Computed values

Task: estimate the r²SCAN result for Al1 Fe3 Mn1 in P2₁/c.
Answer: largest atomic magnetic moment 3.32 Bohr magnetons, saturation magnetisation μ_0M_s 2.01 T, spin polarization ratio at the Fermi energy (absolute value) 29 % and energy change from FM to the most stable non-FM ordering 70 meV per magnetic atom

Q: What does r2SCAN+U give for Fe1 Ga1 Ni1 O5 Zn1 in P3m1?
A: The largest atomic magnetic moment is 3.68 Bohr magnetons, the saturation magnetisation μ_0M_s is 0.24 T and the energy change from FM to the most stable non-FM ordering is -147 meV per magnetic atom.

Task: estimate the r²SCAN result for Ba1 Ni2 O4 Sr1 in I4/mmm (remark: the magnetic order is undecided).
Answer: largest atomic magnetic moment 0.79 Bohr magnetons, saturation magnetisation μ_0M_s 0.18 T, spin polarization ratio at the Fermi energy (absolute value) 29 % and energy change from FM to the most stable non-FM ordering 1 meV per magnetic atom

Task: estimate the r2SCAN+U result for Cu7 O6 V2 in P-3 (remark: the magnetic order is undecided).
Answer: largest atomic magnetic moment 0.85 Bohr magnetons, saturation magnetisation μ_0M_s 0.07 T, spin polarization ratio at the Fermi energy (absolute value) 18 % and energy change from FM to the most stable non-FM ordering 2.8 meV per magnetic atom

Q: What does r²SCAN give for Co1 Sn1 Th1 in P4/nmm?
A: The largest atomic magnetic moment is 1.39 Bohr magnetons, the saturation magnetisation μ_0M_s is 0.21 T, the spin polarization ratio at the Fermi energy (absolute value) is 2 % and the energy change from FM to the most stable non-FM ordering is 22 meV per magnetic atom.

Task: estimate the r²SCAN result for Ag2 Co1 Fe1 in P4/nmm (remark: the magnetic order is undecided).
Answer: largest atomic magnetic moment 3.09 Bohr magnetons, saturation magnetisation μ_0M_s 0.96 T, spin polarization ratio at the Fermi energy (absolute value) 14 % and energy change from FM to the most stable non-FM ordering 0.0 meV per magnetic atom

Q: What does r2SCAN+rVV10 give for Mo1 O5 Sb1 in P2₁/c (remark: the magnetic order is undecided)?
A: The largest atomic magnetic moment is 0.44 Bohr magnetons, the saturation magnetisation μ_0M_s is 0.13 T, the spin polarization ratio at the Fermi energy (absolute value) is 76 % and the energy change from FM to the most stable non-FM ordering is 0.0 meV per magnetic atom.

Q: What does HSE give for Bi1 O6 Os1 Ti1 in P1?
A: The largest atomic magnetic moment is 1.24 Bohr magnetons, the saturation magnetisation μ_0M_s is 0.00 T and the energy change from FM to the most stable non-FM ordering is -22.7 meV per magnetic atom.

Task: estimate the HSE result for Mo2 O5 Si1 in R32.
Answer: largest atomic magnetic moment 1.23 Bohr magnetons and saturation magnetisation μ_0M_s 0.00 T

Q: What does r2SCAN+U give for Ge1 O4 V1 in P-1?
A: The largest atomic magnetic moment is 0.79 Bohr magnetons, the saturation magnetisation μ_0M_s is 0.00 T and the energy change from FM to the most stable non-FM ordering is -3 meV per magnetic atom.

Q: What does r²SCAN give for Ge2 Mn1 in Pmmm?
A: The largest atomic magnetic moment is 3.17 Bohr magnetons, the saturation magnetisation μ_0M_s is 0.00 T, the spin polarization ratio at the Fermi energy (absolute value) is 0.00 % and the energy change from FM to the most stable non-FM ordering is -114.9 meV per magnetic atom.

Q: What does r²SCAN give for Mg2 Sc1 Si2 in P6₃/mmc?
A: The largest atomic magnetic moment is 0.08 Bohr magnetons, the saturation magnetisation μ_0M_s is 0.00 T and the spin polarization ratio at the Fermi energy (absolute value) is 0.00 %.